First-principles data

formula & symmetry & case & theory & remark & result \\
\hline
YScO3 & P63cm & interstitial Sc & r2SCAN with HSE06 band edges & - & unpaired electrons (charge +1) 2 \\
La5O2NS4 & C2/m & O on N's site & r2SCAN with HSE06 band edges & further charges may be stable & unpaired electrons (charge +1) 0.00; unpaired electrons (charge 0) 1 \\
Ba(N3)2 & P21/m & Si on N's site, site 2e at 0.35 0.25 0.89 & r2SCAN with HSE06 band edges & - & unpaired electrons (charge +1) 0.00 \\
ordered Ga₀.₅Al₀.₅N & Pmc2₁, orthorhombic & Al interstitial & r2SCAN with HSE06 band edges & - & unpaired electrons (charge -1) 0.00 \\
rhombohedral AlBiO₃ & R3c, rhombohedral & Al vacancy & r2SCAN with HSE06 band edges & - & unpaired electrons (charge -3) 0.00 \\
bixbyite scandium(III) oxide & - & Mo at an interstitial site & r2SCAN with HSE06 band edges & further charges may be stable & unpaired electrons (charge +2) 2 \\
NaY(PO4)F & C2/m & O on F's site & r2SCAN with HSE06 band edges & further charges may be stable & unpaired electrons (charge +1) 0.00; unpaired electrons (charge 0) 1; unpaired electrons (charge -1) 0.00 \\
Zn2VN3 & Cmc21 & N vacancy, site 8b at 0.15 0.18 0.39 & r2SCAN with HSE06 band edges & - & unpaired electrons (charge -1) 2 \\
YBS₃O₁₂ & C2/c, monoclinic & Zr-on-Y substitution & r2SCAN with HSE06 band edges & - & unpaired electrons (charge -1) 2 \\
Sr₂NO₆H₃ & P-62m, hexagonal & H vacancy & r2SCAN with HSE06 band edges & - & unpaired electrons (charge +1) 0.00; unpaired electrons (charge 0) 1; unpaired electrons (charge -1) 0.00 \\
ordered Hf₀.₇₅Zr₀.₂₅O₂ & P-1, triclinic & Mn-on-Hf substitution, site multiplicity 2, Wyckoff letter i, coordinates 0.22, 0.21, 0.98 & r2SCAN with HSE06 band edges & further charges may be stable & unpaired electrons (charge +3) 0.00 \\
Y2ZnSe4 & Fd-3m & Y vacancy & r2SCAN+rVV10 with HSE06 band edges & - & unpaired electrons (charge +3) 0.00; unpaired electrons (charge +1) 0.00; unpaired electrons (charge -3) 0.00 \\
Cs5BiMo4O16 & C2/c & Bi on Cs's site, site 4e at 0 0.06 0.25 & r2SCAN with HSE06 band edges & further charges may be stable & unpaired electrons (charge +3) 1 \\
Ti3O3N2 & Cm & interstitial H & r2SCAN with HSE06 band edges & - & unpaired electrons (charge +1) 0.00; unpaired electrons (charge 0) 1; unpaired electrons (charge -1) 0.00 \\
double perovskite YSr₂SbO₆ & - & Mn-on-Sb substitution & r2SCAN with HSE06 band edges & - & unpaired electrons (charge +2) 0.00 \\
Tl3VSe4 & I-43m & Br on Se's site & r2SCAN+rVV10 with HSE06 band edges & further charges may be stable & unpaired electrons (charge -1) 2 \\
trirutile zinc tantalate & - & W-on-Ta substitution & r2SCAN with HSE06 band edges & - & unpaired electrons (charge -3) 2 \\
CsOH·3H₂O & P2₁/c, monoclinic & Ba-on-Cs substitution & r2SCAN+rVV10 with HSE06 band edges & - & unpaired electrons (charge -1) 0.00 \\
maricite-type VMgAgO₄ & - & Ni-on-Mg substitution & r2SCAN with HSE06 band edges & - & unpaired electrons (charge -2) 2 \\
beta-Y2Si2O7 & C2/m & interstitial O & r2SCAN with HSE06 band edges & further charges may be stable & unpaired electrons (charge +2) 2; unpaired electrons (charge 0) 0.00; unpaired electrons (charge -2) 0.00 \\
sulvanite-type Cu3VTe4 & P-43m & Mg on Cu's site & r2SCAN+rVV10 with HSE06 band edges & further charges may be stable & unpaired electrons (charge -1) 2 \\